PET-OMAD-S (machine-learned potential) gives ordered Sc0.5In0.5N (space group Cm, monoclinic) an atomic volume of 14.7 Å^3/atom.
GGA-PBEsol predicts that Pb2SnTiO6 (space group Pmm2) has an atomic volume of 13.1 Å^3/atom.